1. Ag2CuTaTe4 (P-42m, #111): r²SCAN+rVV10 total magnetic moment per atom 0.00 Bohr magnetons per atom
2. KVMoO6 (Cc, #9): DFT (r2SCAN) total magnetic moment per atom 0.00 Bohr magnetons per atom
3. Cu2BeZn (Fm-3m, #225): DFT (r2SCAN) total magnetic moment per atom 0.00 Bohr magnetons per atom
4. spinel CuInSnS4 (Imma, #74): hybrid DFT (HSE06) total magnetic moment per atom 0.00 Bohr magnetons per atom